## K₂DyTmSe₄ (P2/m, #10)
r2SCAN+rVV10 results
energy offset between the first and second valence bands: 0.00 eV

## Ba₅Al₅Sn (P6̄m2, #187)
r2SCAN results
abs. cross section per particle volume (small sphere in water, 400–700 nm): 15 μm²/μm³
abs. cross section per particle volume (small sphere in water, 700–1350 nm): 5.0 μm²/μm³

## Pd₁₂Ag₃Ge (P4/mmm, #123)
r2SCAN results
4p orbital population per Ge atom (occupied states): 2.5
centroid of the occupied Ge 4p PDOS (EF = 0): -4.48 eV

## Ta₅W₄Ru (P4/mmm, #123)
r2SCAN results
NN Ta–Ru separation: 2.77 Å
NN Ta–W separation: 2.77 Å

## Na4(O2)F6 (P-1)
r2SCAN shifted to the HSE06 gap results
static index of refraction (electronic only): 2.06
optical dielectric constant: 4.25
real refractive index (589 nm): 2.62
static electronic birefringence: 0.893
birefringence Δn at 589 nm: 1.921
direct-transition absorption onset at α = 1 × 10⁴ cm⁻¹: 1.51 eV

## Y₂NbRu₅Si₂ (P4/mbm, #127)
r2SCAN results
avg. Bader charge (Y): 1.68 e
avg. Bader charge (Nb): 1.19 e
avg. Bader charge (Ru): -1.09 e
avg. Bader charge (Si): 0.45 e

## Na3PaSe4 (Cmmm)
r2SCAN+rVV10 results
6d orbital population per Pa atom (occupied states): 2.8
5f orbital population per Pa atom (occupied states): 1.7
occupied Pa 5f band centre relative to the VBM: -0.97 eV
4p orbital population per Se atom (occupied states): 4.7
occupied Se 4p band centre relative to the VBM: -1.49 eV

## C₄₀H₁₈F₁₀O₈ (P1̄, #2)
r2SCAN+rVV10 results
2p orbital population per C atom (occupied states): 2.5
occupied C 2p band centre relative to the VBM: -5.48 eV
1s orbital population per H atom (occupied states): 0.7
occupied H 1s band centre relative to the VBM: -6.01 eV
2p orbital population per O atom (occupied states): 4.4
occupied O 2p band centre relative to the VBM: -4.41 eV

## BaMg2Zn2 (I4/mmm)
r2SCAN results
elastic stiffness C11: 42.8 GPa
elastic stiffness C12: 32.0 GPa
elastic stiffness C13: 29.1 GPa
elastic stiffness C33: 51.7 GPa
elastic stiffness C44: 25.8 GPa
elastic stiffness C66: 15.4 GPa

## Sc₂Se₃ (scandium sesquiselenide) (C2/m, #12)
r2SCAN results
avg. Bader charge (Sc): 1.80 e
avg. Bader charge (Se): -1.20 e

## Ba₂N₂At (C2/c, #15)
r2SCAN+rVV10 results
formation energy from the elements: -1.16 eV/atom

## Cr₃H₉S₂O₁₅ (P1, #1)
r2SCAN+U+rVV10 results
formation energy relative to the convex hull: 0.0 meV per atom
mass per unit volume: 3.08 g/cc

## Zr₄GaAsN₂ (P6̄m2, #187)
r2SCAN results
absorptive part of the interband relative permittivity at 3 eV: 13
absorptive part of the interband relative permittivity at 5 eV: 6.6

## Zr₆C₄As (Cmcm, #63)
r2SCAN results
CIE L*: 72
redness (a*): 0.00
b* (CIELAB color): 0.00
C*: 1

## KCuScCl₆ (C2, #5)
r2SCAN+rVV10 results
formation energy relative to the convex hull: 27 meV per atom
E_coh per atom: 3.79 eV/atom
mass per unit volume: 2.52 g/cc

## Mg2Pb (Fm-3m)
r2SCAN results
elastic stiffness C11: 79.9 GPa
elastic stiffness C12: 23.2 GPa
elastic stiffness C44: 36.4 GPa
observed: C11 = 71.7 GPa, C12 = 22.1 GPa, C44 = 30.9 GPa

## RbTlCr₂O₈ (P3̄, #147)
r2SCAN results
electron effective mass mn* (density of states): 4.1 m_e
NC (300 K): 2e+20 cm⁻³
E_CB2 − E_CB1: 0.70 eV
effective hole mass: 4.2 m_e
hole density-of-states effective mass: 8.3 m_e
Nv at 300 K: 6e+20 cm⁻³

## Y₂Ir₃AuSi₄ (P4̄m2, #115)
r2SCAN results
elastic stiffness C11: 239 GPa
elastic stiffness C12: 114 GPa
elastic stiffness C13: 151 GPa
elastic stiffness C33: 268 GPa
elastic stiffness C44: 67.9 GPa
elastic stiffness C66: 3.5 GPa

## BaAg₂MnV₂O₈ (P3̄, #147)
r2SCAN with spin–orbit coupling results
magnetocrystalline anisotropy constant: -0.066 MJ/m³
MCA energy: -0.080 meV per magnetic atom
net spin magnetization: 0.30 T

## Nb3Mn8Fe (P3m1)
r2SCAN results
avg. Bader charge (Nb): 0.72 e
avg. Bader charge (Mn): -0.27 e
avg. Bader charge (Fe): 0.00 e

## NbS4I (C2/c)
r2SCAN+rVV10 results
S–S nearest-neighbor distance: 2.08 Å
NN Nb–S separation: 2.50 Å
I–I nearest-neighbor distance: 3.13 Å

## HgSe (mercury(II) selenide) (Pm3̄n, #223)
r2SCAN+rVV10 results
principal component of the electric field gradient at the selenium site: 6.71 ×10²¹ V/m²
(Vxx − Vyy)/Vzz at the Se site: 0.00

## 8H-cadmium diiodide (P3m1, #156)
HSE06 results
calculated VBM–CBM gap: 3.23 eV
observed: CdI2 (phase not stated): band gap = 3.5 eV

## Na₂Ag₂NpSe₄ (C2/m, #12)
r2SCAN results
electron effective mass mn* (density of states): 6.8 m_e
NC (300 K): 4.4e+20 cm⁻³
CB1–CB2 separation within the CBM spin channel: 0.01 eV
effective hole mass: 0.90 m_e
hole density-of-states effective mass: 1.5 m_e
Nv at 300 K: 4.4e+19 cm⁻³